{"compound": "V4FeCo5Al2", "space_group": "I4/mmm", "method": "DFT (PBEsol)", "ΔE_mix vs. P4/mmm V2Fe3Al and P4/mmm V2Co3Al [meV/atom]": -1.792, "isotropic Poisson ratio (VRH)": 0.321, "polycrystalline P-wave velocity [km s⁻¹]": 6.679, "shear sound speed (polycrystalline) [km s⁻¹]": 3.430, "ΘD (elastic) [K]": 506.3}